Simulation summary

Crystal, Case, Theory, Remark, Shortest bond from adsorbate N to surface Ni [Å], Shortest bond from adsorbate N to surface Si [Å], Largest change in Ta-N bond length on adsorption [Å], Largest change in C-N bond length on adsorption [Å], Largest change in C-H bond length on adsorption [Å]
"Ta(NMe2)5 adsorbed on bare NiSi(010), in the setting Pnma, whose b is the shortest axis", 0.44 intact molecules per nm², r2SCAN+rVV10, "the thin slab distorts; the surface is metastable, as it has a lower form; at best metastable, as a reacted form is lower in r2SCAN+rVV10", 2.14, 1.98, 0.210, 0.042, 0.014